Simulation summary

[rev-vdW-DF2] clean Ag(111) single-crystal surface, ordered monolayer of the carboxylic acid C12H24O3 (R-COOH → RCOO* + ½ H2, R = 11-hydroxyundecyl) (remark: this kind of calculation missed its lab check): grafting density giving the lowest per-molecule energy (of 3.97, 4.63 and 5.56) = 5.56 molecules/nm²